splitting of a free NbBr2 molecule into neutral NbBr and Br fragments / r²SCAN-D4//ωB97X-D3(BJ) (remark: not checked against measurements) / bond strength (BDE, 0 K): 4.34 eV
cluster of 3 Mo atoms on the bare RuO2(110) surface, unreacted with the surface / r²SCAN+rVV10 (remark: this method missed its lab check; rests on an intact structure that is metastable against reacting with the surface; the slab's magnetism may be an artefact) / energy of the heaped or upright form less the flat-lying form: 1.90 eV